water-solvated [Zr(C10H12N2O8)(H2O)2] complex, dodecahedral, singlet, ligand bound by 2 amine N and 4 carboxyl O; ligand, in any protonation state: ethylenediaminetetraacetate by ωB97M-V/SMD//B3LYP-D4 with no outer waters => Zr charge in Knizia's intrinsic atomic orbital scheme 1.70 e, intrinsic atomic orbital charge on the ethylenediaminetetraacetate ligand -2.08 e, average net charge per water ligand from IAO population analysis 0.19 e, maximum hydrogen IAO charge 0.439 e
water-solvated [Zr(O2)(OH)2(H2O)2] complex, roughly trigonal prismatic, singlet, ligand bound by 2 O; ligand, in any protonation state: peroxide by ωB97M-V/SMD//B3LYP-D4 with no outer waters => Zr charge in Knizia's intrinsic atomic orbital scheme 1.74 e, sum of IAO partial charges over the atoms of the O2 ligand -1.11 e, average net charge per water ligand from IAO population analysis 0.18 e, average OH ligand charge (IAO) -0.49 e, maximum hydrogen IAO charge 0.439 e
water-solvated [Zr(C3H4O3)(OH)2(H2O)3] complex, distorted pentagonal bipyramidal, singlet, ligand bound by 1 alcohol O and 1 carboxyl O; ligand, in any protonation state: L-lactate by ωB97M-V/SMD//B3LYP-D4 with no outer waters => Zr charge in Knizia's intrinsic atomic orbital scheme 1.70 e, intrinsic atomic orbital charge on the L-lactate ligand -1.19 e, average net charge per water ligand from IAO population analysis 0.16 e, average OH ligand charge (IAO) -0.50 e, maximum hydrogen IAO charge 0.440 e